Computed values

r²SCAN predicts that O substituting for N (next to 3 Al and 1 Sc) in ScGaAlN3 (space group P63mc) (1 in 18) (remark: doubtful: the moment doesn't fit the electron count, so bands are partly filled on this k-mesh) has a theoretical maximum gap around the Fermi energy of 2.692 eV and a theoretical gap between the highest occupied and lowest unoccupied levels of 0.000 eV.